Calculated properties

polar orthorhombic (Pca21) ZrO2 with N on 3.12% of the anion sites and H on 3.12% of the anion sites, stress-free, Zr32O60N2H2 cell | r²SCAN+rVV10 | average anion off-centering along the polar direction, relative to the fluorite sites: 0.280 angstrom